## 3C-SiC, silicon self-interstitial, 3C polytype, charge +2, spin 1, about C3v symmetry, nucleus: Si with 4 C at 1.83 Å and 6 Si at 2.38 to 2.40 Å, part of the defect and with the most spin
DD-PBE0 on HSE06 geometries results
remark: the ground state is unsure; the cell is far too small for this state; the isotropic part lacks core polarization
²⁹Si Fermi contact term: -1.95 MHz
²⁹Si dipolar hyperfine coupling T (A∥ = a_iso + 2T): 1.05 MHz